DFT results

According to harmonic transition-state theory on optB88-vdW//rev-vdW-DF2, the reaction Co(iPr-amd)2* → Co(CH3CH(CH3)NC(CH2)NCH(CH3)CH3)(iPr-amd)* + H* on Si-terminated CoSi2(111) precovered with 5.4 Cl per nm² (1.49 nm² cell, iPr-amd: N,N'-diisopropylacetamidinate) (remark: the same calculation in rev-vdW-DF2 missed its lab check on clean surfaces' barriers; may be too fast, as any rise to the separated fragments isn't counted) has a log10 of the reactive sticking coefficient at 300 °C, neglecting site blocking by the layer of 0.0.
According to harmonic transition-state theory on RPBE//rev-vdW-DF2, the reaction Ru(EtCp)(dmpd)* → Ru(EtCp)* + dmpd* on Ru(10-15) precovered with 11.8 H per nm² (1.69 nm² cell, dmpd: 2,4-dimethylpentadienyl) (remark: may be too fast, as any rise to the separated fragments isn't counted) has a log10 of the reactive sticking coefficient at 300 °C, neglecting site blocking by the layer of -11.0.
At the harmonic transition-state theory on rev-vdW-DF2 level, the reaction NH3* → NH2* + H* on Mo(110) precovered with 10.7 O per nm² (1.12 nm² cell) (remark: this method missed its lab check on clean surfaces' barriers; the layer has a lower arrangement that the search missed; the barrier may be too high, as the path starts above the reactants' lowest state; any barrier to entering the layer is left out) shows a log10 of the reactive sticking coefficient at 300 °C, neglecting site blocking by the layer of -1.7.
According to harmonic transition-state theory on RPBE//rev-vdW-DF2, the reaction Ni(iPr-amd)2* → Ni(iPr-amd)* + iPr-amd* on Al/Ni-terminated NiAl(110) precovered with 0.6 iPr-amd per nm² (1.64 nm² cell, iPr-amd: N,N'-diisopropylacetamidinate) (remark: the barrier may be far too high, as the top wasn't joined to the reactant; any barrier to entering the layer is left out; no saddle, as the path falls straight to the products; may be too fast, as any rise to the separated fragments isn't counted) has a log10 of the reactive sticking coefficient at 300 °C, neglecting site blocking by the layer of -37.8.
According to harmonic transition-state theory on rev-vdW-DF2, the reaction Ir(MeCp)(cod)* → Ir(cyclo[C(CH2)CHCHCHCH])(cod)* + H* on Ir(111) precovered with 1.2 (MeCp) per nm² (1.61 nm² cell, cod: 1,5-cyclooctadiene) (remark: this method missed its lab check on clean surfaces' barriers; any barrier to entering the layer is left out; may be too fast, as any rise to the separated fragments isn't counted) has a log10 of the reactive sticking coefficient at 300 °C, neglecting site blocking by the layer of -2.1.
According to harmonic transition-state theory on r2SCAN+rVV10//rev-vdW-DF2, the reaction TiCl4* → TiCl3* + Cl* on Si-terminated C54-TiSi2(111) precovered with 5.9 Cl per nm² (1.36 nm² cell) (remark: the same calculation in rev-vdW-DF2 missed its lab check on clean surfaces' barriers; the surface itself rearranges; may be too fast, as any rise to the separated fragments isn't counted) has a log10 of the reactive sticking coefficient at 300 °C, neglecting site blocking by the layer of -5.4.
At the harmonic transition-state theory on RPBE//rev-vdW-DF2 level, the surface step AlH2(N(CH3)2)* → AlH(N(CH3)2)* + H* on the Al/Ir-terminated IrAl(110) surface shows a log10 of the reaction probability per incident gas molecule at 300 °C of 0.0.
According to harmonic transition-state theory on optB88-vdW//rev-vdW-DF2, the dissociation of adsorbed SiH3N(CH3)2 into adsorbed SiH2N(CH3)2 and H on CH2CHCH2-precovered Ni/Si-terminated NiSi(111) (1.7 CH2CHCH2/nm²) (1.16 nm² cell) (remark: the same calculation in rev-vdW-DF2 missed its lab check on clean surfaces' barriers; may be too fast, as any rise to the separated fragments isn't counted) has a log10 of the reactive sticking coefficient at 300 °C, neglecting site blocking by the layer of 0.0.